Calculated properties

| Formula | Symmetry | Method | Remark | Result |
|---|---|---|---|---|
| Sc2SeS | R3m | r2SCAN+rVV10 | - | calculated Eg 0.0 eV |
| SrAl2Zn2Ga2 | R-3m | GGA-PBEsol | without LO-TO splitting | ω_max(Γ) 258 1/cm |